Q: What does transition-state theory on rev-vdW-DF2 with r2SCAN+rVV10's prefactor give for a single Cu adatom on monolayer h-BN (remark: the same calculation in r2SCAN+rVV10 missed its lab check on barriers; only a scale, as the barrier is under 3 kT)?
A: The site-to-site jump frequency per path along the easiest direction at 100 °C is 1.1e+11 s⁻¹, the site-to-site jump frequency per path along the easiest direction at 250 °C is 2.5e+11 s⁻¹ and the site-to-site jump frequency per path along the easiest direction at 400 °C is 4e+11 s⁻¹.

Task: estimate the transition-state theory on r2SCAN+rVV10 result for a single Ir adatom on W(110) under 1.5% of biaxial tension (remark: not checked against measurements).
Answer: site-to-site jump frequency per path along the easiest direction at 25 °C 0.00071 s⁻¹, site-to-site jump frequency per path along the easiest direction at 100 °C 0.76 s⁻¹, site-to-site jump frequency per path along the easiest direction at 250 °C 2200 s⁻¹ and site-to-site jump frequency per path along the easiest direction at 400 °C 180000 s⁻¹

Task: estimate the transition-state theory on r2SCAN+rVV10 result for an isolated Ru adatom on Mo(110) with 25% Mg in the top layer (remark: not checked against measurements; the added element's arrangement is assumed).
Answer: site-to-site jump frequency per path along the easiest direction at 25 °C 1.1e-17 s⁻¹, site-to-site jump frequency per path along the easiest direction at 100 °C 8.5e-12 s⁻¹, site-to-site jump frequency per path along the easiest direction at 250 °C 4.5e-05 s⁻¹ and site-to-site jump frequency per path along the easiest direction at 400 °C 0.24 s⁻¹

Task: estimate the transition-state theory on PBEsol with r2SCAN+rVV10's prefactor result for an isolated Ru adatom on Ta(110) with 25% W in the top layer (remark: not checked against measurements; the added element's arrangement is assumed).
Answer: site-to-site jump frequency per path along the easiest direction at 25 °C 7.4e-06 s⁻¹, site-to-site jump frequency per path along the easiest direction at 100 °C 0.023 s⁻¹, site-to-site jump frequency per path along the easiest direction at 250 °C 230 s⁻¹ and site-to-site jump frequency per path along the easiest direction at 400 °C 37000 s⁻¹

Q: What does transition-state theory on PBEsol with r2SCAN+rVV10's prefactor give for a single Ru adatom on Ru(0001) with 25% of the surface-layer atoms replaced by Pt (remark: not checked against measurements; the added element's arrangement is assumed)?
A: The site-to-site jump frequency per path along the easiest direction at 25 °C is 2.5e-07 s⁻¹, the site-to-site jump frequency per path along the easiest direction at 100 °C is 0.0019 s⁻¹, the site-to-site jump frequency per path along the easiest direction at 250 °C is 51 s⁻¹ and the site-to-site jump frequency per path along the easiest direction at 400 °C is 14000 s⁻¹.

Task: estimate the transition-state theory on RPBE with r2SCAN+rVV10's prefactor result for H/Cu(100) (single adatom) (remark: the same calculation in r2SCAN+rVV10 missed its lab check on barriers).
Answer: site-to-site jump frequency per path along the easiest direction at 25 °C 5.8e+10 s⁻¹

Q: What does transition-state theory on PBEsol give for Rh adatom on Rh(111), ε_biax = +3% (remark: not checked against measurements; functionals disagree on its spin)?
A: The site-to-site jump frequency per path along the easiest direction at 25 °C is 5.9e+06 s⁻¹, the site-to-site jump frequency per path along the easiest direction at 100 °C is 8.6e+07 s⁻¹, the site-to-site jump frequency per path along the easiest direction at 250 °C is 1.8e+09 s⁻¹ and the site-to-site jump frequency per path along the easiest direction at 400 °C is 9.7e+09 s⁻¹.

Task: estimate the transition-state theory on r2SCAN+rVV10 result for an isolated Ir adatom on 1 ML pseudomorphic Ru/Ir(111) (remark: not checked against measurements; the program warned about an electronic state; the added element's arrangement is assumed).
Answer: site-to-site jump frequency per path along the easiest direction at 25 °C 1100 s⁻¹, site-to-site jump frequency per path along the easiest direction at 100 °C 84000 s⁻¹, site-to-site jump frequency per path along the easiest direction at 250 °C 1.2e+07 s⁻¹ and site-to-site jump frequency per path along the easiest direction at 400 °C 1.8e+08 s⁻¹

Task: estimate the transition-state theory on HSE06//r2SCAN+rVV10 with r2SCAN+rVV10's prefactor result for a single Au atom adsorbed on the Cl-passivated Si(100)-2×1 surface with one Cl per dimer atom (remark: the same calculation in r2SCAN+rVV10 missed its lab check on barriers; it lies within the top layers, so is no ordinary adatom).
Answer: site-to-site jump frequency per path along the easiest direction at 25 °C 3e+10 s⁻¹

Task: estimate the transition-state theory on r2SCAN+rVV10 with RPBE's prefactor result for a single Ru adatom on Co(0001) with Ir in a quarter of its top layer (remark: not checked against measurements; the added element's arrangement is assumed).
Answer: site-to-site jump frequency per path along the easiest direction at 25 °C 250000 s⁻¹, site-to-site jump frequency per path along the easiest direction at 100 °C 6e+06 s⁻¹, site-to-site jump frequency per path along the easiest direction at 250 °C 2.2e+08 s⁻¹ and site-to-site jump frequency per path along the easiest direction at 400 °C 1.6e+09 s⁻¹

Q: What does transition-state theory on PBEsol with r2SCAN+rVV10's prefactor give for an isolated Rh adatom on the bare GaN(10-10) surface (remark: the same calculation in r2SCAN+rVV10 missed its lab check on barriers)?
A: The site-to-site jump frequency per path along the easiest direction at 25 °C is 980000 s⁻¹, the site-to-site jump frequency per path along the easiest direction at 100 °C is 1.8e+07 s⁻¹, the site-to-site jump frequency per path along the easiest direction at 250 °C is 4.9e+08 s⁻¹ and the site-to-site jump frequency per path along the easiest direction at 400 °C is 3e+09 s⁻¹.

Q: What does transition-state theory on r2SCAN+rVV10 give for an isolated Nb adatom on the bare TiN(100) surface (remark: this method missed its lab check on barriers; the program warned about an electronic state)?
A: The site-to-site jump frequency per path along the easiest direction at 25 °C is 270000 s⁻¹, the site-to-site jump frequency per path along the easiest direction at 100 °C is 6.6e+06 s⁻¹, the site-to-site jump frequency per path along the easiest direction at 250 °C is 2.5e+08 s⁻¹ and the site-to-site jump frequency per path along the easiest direction at 400 °C is 1.9e+09 s⁻¹.

Q: What does transition-state theory on RPBE give for H/Ni(111) (single adatom) (remark: the same calculation in r2SCAN+rVV10 missed its lab check on barriers; only a scale, as the barrier is under 3 kT)?
A: The site-to-site jump frequency per path along the easiest direction at 400 °C is 1.5e+12 s⁻¹.

Q: What does transition-state theory on RPBE with r2SCAN+rVV10's prefactor give for a single Ru adatom on bare CoSi2(111), ending in a Si-Co-Si trilayer (remark: the same calculation in r2SCAN+rVV10 missed its lab check on barriers; functionals disagree on its spin)?
A: The site-to-site jump frequency per path along the easiest direction at 25 °C is 1.2e-23 s⁻¹, the site-to-site jump frequency per path along the easiest direction at 100 °C is 1.8e-16 s⁻¹, the site-to-site jump frequency per path along the easiest direction at 250 °C is 2.8e-08 s⁻¹ and the site-to-site jump frequency per path along the easiest direction at 400 °C is 0.00099 s⁻¹.

Q: What does transition-state theory on PBEsol with r2SCAN+rVV10's prefactor give for a lone tungsten adatom on the graphene surface (remark: the same calculation in r2SCAN+rVV10 missed its lab check on barriers; assumes that the spin changes freely along the path; functionals disagree on its spin)?
A: The site-to-site jump frequency per path along the easiest direction at 25 °C is 1.4e+07 s⁻¹, the site-to-site jump frequency per path along the easiest direction at 100 °C is 1.2e+08 s⁻¹, the site-to-site jump frequency per path along the easiest direction at 250 °C is 1.4e+09 s⁻¹ and the site-to-site jump frequency per path along the easiest direction at 400 °C is 5.6e+09 s⁻¹.